Simulation summary

Ba3HfO9Ti2 [Pmm2, no. 25] (+1.6% biaxial strain in the (001) plane) was studied in LAK (remark: doubtful), where its hole mass (harmonic mean over directions) equals 1.325 m_e.